Task: estimate the HSE06+D3 result for C3IN (space group P21/m) (at 1.5 GPa).
Answer: lowest optical phonon frequency at Γ (imaginary shown as negative) 37.26 cm-1

Task: estimate the r²SCAN result for B7P2As3Sb2 (space group R3m) (+3.6% biaxial strain in the (11-20) plane) (remark: without LO-TO splitting).
Answer: highest-frequency Γ mode without LO–TO splitting 707 cm-1